{"compound": "diamond cubic Si", "space_group": "Fd-3m", "system": "interstitial H, net spin 0 μB at charge +1 and 1 μB at charge 0", "method": "HISS", "remark": "one charge is never the lowest (negative U); such barriers missed their lab check, and real ones can be far lower", "Marcus electron-capture barrier, q = +1 [eV]": 0.11}
{"compound": "monoclinic HfO2", "space_group": "P2_1/c", "system": "interstitial cobalt atom, M_tot = 1 μ_B at q = +2, M_tot = 2 μ_B at q = +1", "method": "r²SCAN", "remark": "a lower electronic state was found; such barriers missed their lab check, and real ones can be far lower", "Marcus electron-capture barrier, q = +2 [eV]": 0.24}
{"compound": "β-Si3N4", "system": "platinum substitutional on silicon, M_tot = 1 μ_B at q = -1, M_tot = 0 μ_B at q = -2", "method": "HISS", "remark": "the spin is unsure; such barriers missed their lab check, and real ones can be far lower", "Marcus electron-capture barrier, q = -1 [eV]": 1.16, "Marcus activation energy for hole capture by the defect in charge state -2 [eV]": 2.31}
{"compound": "3C-SiC", "space_group": "F-43m", "system": "vacancy of Si, net spin 1 μB at charge +1 and 0 μB at charge 0", "method": "HISS", "remark": "the same atoms are lower as another defect; may be a broken-symmetry spin state; the spin is unsure; from an extrapolated curve; such barriers missed their lab check, and real ones can be far lower", "Marcus activation energy for hole capture by the defect in charge state 0 [eV]": 0.05}